First-principles data

Task: estimate the ωB97X-D3(BJ) result for the gas-phase adduct of Ti(NH2)Cl3 with NH3 preceding protonolysis to Ti(NH2)2Cl2 and HCl (singlet state).
Answer: scissile Ti–Cl bond distance 2.24 angstrom, Mayer bond order of the reaction's scissile Ti–Cl bond 1.04, scissile H–N bond distance 1.02 angstrom, Mayer bond order of the reaction's scissile H–N bond 0.96, Ti–N distance (bond formed in the reaction) 2.31 angstrom and Ti-N Mayer bond order (bond formed by the reaction) 0.38

Q: What does rev-vdW-DF2 give for the transfer of one hydrogen atom from SiH3CH3* to the surface, leaving SiH2CH3*, on NiSi(111) (Ni/Si-terminated, 5.2 preadsorbed CH3/nm²) (lateral cell area: 1.16 nm²) (remark: this method missed its lab check on clean surfaces' barriers; any barrier to entering the layer is left out; DFT didn't follow the whole path)?
A: The ETS relative to the gas-phase reactant is 0.26 eV.

Task: estimate the r2SCAN meta-GGA result for a Ga atom (neighbours O at 1.85, 1.89 and 1.95 Å; H at 1.67 Å; nearest metal Ga at 2.95 Å; 1.52 Å from the defect) at an O vacancy holding one H (charge 0; as H on metal; the missing O was bonded to 3 Ga; nearest metals Ga at 1.5 Å, Ga at 1.7 Å, Ga at 2.7 Å, Ga at 2.8 Å and Ga at 3.4 Å) in amorphous Ga2O3 (a-Ga2O3) (remark: a learned potential made the glass; this form is never the stable one in HSE06).
Answer: local s spin magnetization inside the PAW sphere 0.002 electrons, l = 1 projected spin population in the atom's PAW augmentation sphere 0.021 electrons and d-orbital spin population in the atom's PAW sphere 0.018 electrons

Q: What does r2SCAN meta-GGA give for iron on the niobium site in trigonal LN?
A: The Q_Bader(Fe), q = +4 is 1.95 e, the Q_Bader(Fe), q = +3 is 1.93 e, the Q_Bader(Fe), q = 0 is 1.98 e, the Q_Bader(Fe), q = -2 is 1.89 e and the Q_Bader(Fe), q = -3 is 1.62 e.

Q: What does HSE06 hybrid DFT give for Zr on La's site next to interstitial O in hexagonal La2O3 in P-3m1 (charge +2, spin 1/2, about C1 symmetry, nucleus: O with 1 Zr at 2.10 Å, 1 O at 2.41 Å and 3 La at 2.52 to 2.57 Å, 2.41 Å from the atom with the most spin)?
A: The principal component of A(¹⁷O) with the smallest absolute value is -1.01 MHz, the ¹⁷O A-tensor eigenvalue of intermediate magnitude is -1.32 MHz, the ¹⁷O HFC principal value Aii (greatest in magnitude) is -61.6 MHz and the core-polarisation term of the isotropic ¹⁷O HFCC is 17.5 MHz.

Task: estimate the G0W0@ωB97X-D3(BJ)//ωB97X-D3(BJ) result for gaseous SO(OH)2 (name: sulfurous acid) (remark: not checked against measurements).
Answer: binding energy of the occupied level numbered 10 from the HOMO, degenerate sets counted once 23.1 eV, binding energy of the occupied level numbered 11 from the HOMO, degenerate sets counted once 31.7 eV, binding energy of the occupied level numbered 12 from the HOMO, degenerate sets counted once 32.9 eV and binding energy of the occupied level numbered 13 from the HOMO, degenerate sets counted once 35.1 eV

Task: estimate the HSE06 on r2SCAN geometries result for an In atom (bonded to 5 O; 3.21 Å from the defect) at an O vacancy holding two H (charge +2; as one H on metal and a hydroxyl; the missing O was bonded to 3 In and 1 Zn; nearest metals In at 2.1 Å, In at 2.1 Å, In at 2.6 Å, Zn at 2.9 Å and In at 3.2 Å) in amorphous In-Zn mixed oxide with a molar In-to-Zn ratio of 2:1 (remark: such values missed their lab check, which had only other elements; a learned potential made the glass).
Answer: quadrupole coupling constant C_Q of ¹¹⁵In 237 MHz

Task: estimate the r2SCAN with a full core hole result for the O atom (of those within 4 Å) whose 1s level changes most at an O vacancy (charge +2) in non-crystalline In–Ga–Zn oxide with [In]:[Ga]:[Zn] = 3:2:1 (remark: such values missed their lab check; a learned potential made the glass; some sites aren't minima in HSE06; some sites include a lasting rearrangement of the glass).
Answer: 36-site average of the O K-shell photoabsorption threshold Eth (0.25 Mb crossing, 1 eV smearing, calibrated to the experimental ZnO peak position) 531.82 eV, lowest O K-edge XAS onset energy among 36 sites (at a cross section of 0.25 Mb, broadened by 1 eV, aligned to the experimental ZnO peak) 530.45 eV, onset energy E_onset of the O K absorption edge at 0.25 Mb (largest of 36 site values, 1 eV broadening, calibrated against the measured ZnO peak) 532.98 eV, standard deviation (1σ) of the O K-edge absorption onset over 36 sites 0.62 eV, mean E_onset at the O K edge (4 sites bonded to 2 In + 1 Ga, threshold 0.25 Mb, broadening 1 eV, calibrated to expt. ZnO peak) 531.66 eV and onset energy E_onset of the O K absorption edge at 0.25 Mb (average of the 5 sites with a first coordination shell of 2 In, 1 Ga and 1 Zn, 1 eV broadening, calibrated against the measured ZnO peak) 532.07 eV

Q: What does LAK on r2SCAN geometries give for an In atom (neighbours O at 2.10, 2.11, 2.28, 2.29 and 2.32 Å; H at 1.90 Å; nearest metal In at 3.00 Å; 1.9 Å from the defect) at an O vacancy holding one H (charge 0; as H on metal; the missing O was bonded to 2 In and 1 Zn; nearest metals In at 1.6 Å, Zn at 2.4 Å, In at 2.4 Å, Ga at 3.0 Å and In at 3.7 Å) in low-density non-crystalline InGaZnO4 (mass density 4.75 g/cm³) (remark: a learned potential made the glass; it may ionize in a larger cell; this form is never the stable one in HSE06)?
A: The local s spin magnetization inside the PAW sphere is 0.024 electrons, the l = 1 projected spin population in the atom's PAW augmentation sphere is 0.021 electrons and the d-orbital spin population in the atom's PAW sphere is 0.007 electrons.

Q: What does r2SCAN meta-GGA give for an O atom (bonded to 1 Ga and 2 Zn; 2.79 Å from the defect) at an O vacancy (charge +2; the missing O was bonded to 1 Ga and 3 Zn; nearest metals Zn at 2.1 Å, Ga at 2.3 Å, Zn at 2.5 Å, Zn at 2.7 Å and Zn at 2.9 Å) in amorphous Ga-Zn mixed oxide with a molar Ga-to-Zn ratio of 1:2 (remark: such values missed their lab check; a learned potential made the glass; includes a lasting rearrangement of the glass)?
A: The oxygen-17 quadrupolar coupling C_Q is 5.02 MHz and the electric-field-gradient (EFG) asymmetry η is 0.74.

Task: estimate the rev-vdW-DF2 result for MoO2Br2 adsorbed on Mo(110) precovered with 14.3 Al per nm² (1.12 nm² cell) (remark: an adsorbed state may be short-lived; it may split as it lands).
Answer: shortest Mo-Al distance (adsorbate Mo, surface Al) 2.51 angstrom, shortest Br-Al distance (adsorbate Br, surface Al) 2.58 angstrom, shortest O-Al distance (adsorbate O, surface Al) 1.80 angstrom, max. Mo-Br bond length (adsorbate) 2.67 angstrom and max. Mo-O bond length (adsorbate) 2.09 angstrom

Q: What does HSE06 hybrid DFT give for a complex of lithium on the beryllium site and a vacant beryllium site in wurtzite beryllia in P63mc (lowest-energy structure taken separately for each charge) (remark: the pair may not be bound; not checked against measurements)?
A: The trace of the relaxation volume tensor for q = -2, EF at the VBM is 9.3 Å^3, the relaxation volume (charge state -2, electron reservoir at the CBM) is -6.7 Å^3, the formation energy shift per percent of tensile biaxial (001) strain, q = -2, at EF = EV is -412 meV/% and the strain derivative of the defect formation energy under uniaxial tension along [100], charge state -2, Fermi level at the VBM is -155 meV/%.

Q: What does ωB97M-V//ωB97X-D3(BJ) give for the gas-phase dissociation SiCpH3⁻ → SiCpH2⁻ + H (remark: not checked against measurements; the ion is at best metastable)?
A: The dissociation energy D_0 is 1.63 eV.

Q: What does rev-vdW-DF2 give for SiH2Cl adsorbed on Si-terminated CoSi2(111) precovered with 3.4 ethylcyclopentadienyl (EtCp) per nm² (lateral cell area: 1.49 nm²) (remark: this method missed its lab check on clean surfaces; the layer has a lower arrangement that the search missed)?
A: The reaction energy to form it from the gases SiH4, HCl and H2 is -0.93 eV.

Task: estimate the r2SCAN meta-GGA result for an O atom (bonded to 2 Ga and 1 Zn; 1.62 Å from the defect) at interstitial H (charge +1; as a hydroxyl; nearest metals Ga at 2.4 Å, Zn at 2.5 Å, Zn at 2.6 Å, Ga at 2.7 Å and Ga at 3.0 Å) in amorphous Ga-Zn mixed oxide with a molar Ga-to-Zn ratio of 2:1 (remark: not checked against measurements; a learned potential made the glass; includes a lasting rearrangement of the glass; without the cell's charged background, about 0.2 eV higher per unit of positive charge; with the core hole its sign may differ).
Answer: initial-state ΔBE(O 1s) vs. the O mean in the defect-free film -0.27 eV and O 1s binding energy shift in the initial-state approximation, relative to the same atom without the defect 0.02 eV

Q: What does PBEsol ΔSCF on r2SCAN+rVV10 geometries give for an N atom (in C6H16NSi; bonded to 2 C and Si, and to Al of the surface) of reacted SiH3(NiPr2) (split into C6H16NSi (on Al and N) and H (on Al)) on clean (10-10)-oriented AlN surface (coverage 1.08 × 10¹⁴ cm⁻²) (remark: not checked against measurements; other products may be lower)?
A: The N 1s BE shift from the gas-phase SiH3(NiPr2) value for N with bonds to 2 C and Si is 0.90 eV.

Q: What does r2SCAN+rVV10 give for an adsorbed Cr monomer at a type-B step (triangular microfacet) on Pt(111) (remark: this method missed its lab check on metal adatoms; the slab's magnetism may be an artefact)?
A: The adsorption energy at the step foot, relative to the free atom (negative = bound) is -4.334 eV.

Q: What does TASK on r2SCAN geometries give for cubic BN (F-43m) with Ge on 1.56% of the B sites (1.3×10²¹ cm⁻³) (periodic array of neutral dopants, at the undoped r2SCAN lattice, no spin-orbit coupling) (remark: the same calculation in HSE06 missed its lab check)?
A: The calculated ΔEg (undoped host, same electron density, jellium background) is -0.031 eV, the electron optical effective mass (undoped host, same electron concentration, jellium background) is 0.396 mₑ and the Drude plasma frequency of the pristine host with the same electron concentration and a uniform compensating background is 2.15 eV.

Task: estimate the r2SCAN+rVV10 result for the band of the O-H stretch of weakly hydrogen-bonded OH bonded to Si (the higher in wavenumber of 2 such; one mode per cell) at the reacting site before the step O-HfI3* + H2O → O-HfI2(OH)* + HI (earlier: HfI4 binds at O-H and loses I as HI) on hydroxylated (101) face of α-cristobalite SiO2 with 4.9 OH nm⁻² present as single silanols (A_cell = 1.6 nm²) (remark: such values missed their lab check in r2SCAN+rVV10; rough for a hydrogen-bonded group).
Answer: anharmonic wavenumber ν̃_anh (Morse approximation) 3590 1/cm

Task: estimate the HSE06 on r2SCAN geometries result for a metal with a share of the trapped electrons at interstitial H (charge -1; with two electrons trapped on metals) in amorphous In-Ga mixed oxide with a molar In-to-Ga ratio of 2:1 (remark: such values missed their lab check, which had only other elements; a learned potential made the glass; some sites may ionize in a larger cell; some sites aren't minima in HSE06; some sites include a lasting rearrangement of the glass; most sites are probably less stable than at charge +1).
Answer: mean magnitude of the ¹¹⁵In quadrupolar coupling constant C_Q over the 12 sites coordinated by 5 O 249 MHz

Q: What does r2SCAN-D4//ωB97X-D3(BJ) give for the gas-phase ion-pair formation e⁻ + NbCl4(OSiMe3) → NbCl4⁻ + OSiMe3⁺ (rearranged) + e⁻ (remark: not checked against measurements)?
A: The thermochemical threshold Eth(0 K) is 7.79 eV.

Task: estimate the ωB97M-V//ωB97X-D3(BJ) result for the gas-phase dissociation SeMe(NHtBu)⁻ (in loosely held pieces) → Se(NHtBu)⁻ + CH3 (remark: not checked against measurements; the ion is at best metastable).
Answer: dissociation energy D_0 0.84 eV

Q: What does rev-vdW-DF2 give for the reaction (EtCp)* → cyclo[C(CHCH3)CHCHCHCH]* + H* on Al-terminated Ni2Al3(10-11)?
A: The C-H bond length in the transition state (breaking bond) is 1.66 angstrom, the modulus of the imaginary harmonic frequency of the transition structure on a rigid slab is 830 1/cm, the net QTAIM charge on the adsorbate in the transition state is -2.06 e and the ΔZPE‡ (forward) is -0.17 eV.

Q: What does r2SCAN+rVV10 give for the ligand transfer F* + Sn(acac)2 → acac* + SnF(acac), which hands acac to a top Al atom (originally bonded to 2 O and 2 F) on fluorine-passivated α-Al2O3(0001) with 10.2 fluorine atoms per nm² (A = 1.37 nm² per surface cell) (remark: the saddle covers only part of the step; the saddle may be that of another motion; the starting site has a lower form)?
A: The zero-point energy correction to the activation barrier, relative to the adsorbed state is -0.01 eV and the zero-point contribution to the energy of the transition state above the separated reactants is -0.01 eV.